Formula  Space group  Case  Method  Net moment [μB/atom]
tetragonal MoO₂  -  -  PBE  0.7
Eu₂Ir₃Pb₅  No. 36  -  PBE+U  1.4
OsNi₂Si  No. 225  in the FeNi₂Si lattice  AM05  0.0
RuCo₃Cu₂  No. 47  -  MS2  1.0
MoFe  No. 67  uniaxially strained by +1% along [100]  LDA  1.0
Ba2SbVO6  Fm-3m  -  LAK  0.2
hexagonal MnTe  -  uniaxially strained by -3% along [0001]  PW91  0.0
CdNi2O4  Fd-3m  +1.5% biaxial strain in the (110) plane  PBEsol  0.3